Simulation summary

r2SCAN meta-GGA predicts that Ta7Pt [I4/mmm] has an electronic DOS in a window of about ±0.2 eV centered on the Fermi energy of 0.679 states/eV per atom.
HSE06 hybrid DFT gives Nb2CuCS2 [P3m1] a K0 of 161 GPa.